DFT results

MgTi2VN4 (R-3m)
functional: PBEsol
remark: the magnetic order is undecided
net magnetic moment μ: 0.00 μ_B/atom

Ag5TiS4 (P-1, no. 2)
functional: r2SCAN+rVV10
crystal density: 6.37 g/cm3
energy above the lowest-energy combination of other phases: 28 meV atom⁻¹
atomisation energy per atom: 3.80 eV/atom
density of states at the Fermi level: 0.18 per eV per atom